First-principles data

- SnCu2PS4F [Cmc21]: r2SCAN+rVV10 atomic volume 18.0 Å³ per atom
- Y2HfSi [C2/m]: r2SCAN meta-GGA atomic volume 25.0 Å³ per atom
- Al5Be19Fe5B [R3m]: r2SCAN meta-GGA atomic volume 8.9 Å³ per atom
- MoCu2O5 [Cmce]: r2SCAN+U atomic volume 13.5 Å³ per atom
- Pd3H2 [Immm]: r2SCAN meta-GGA atomic volume 9.9 Å³ per atom
- NiHf2O5 [P21/c]: r2SCAN+U atomic volume 10.9 Å³ per atom
- AuCu4Li2AsCl [P4/nmm]: r2SCAN meta-GGA atomic volume 14.8 Å³ per atom
- Ru3Ge [P21]: r2SCAN meta-GGA atomic volume 13.9 Å³ per atom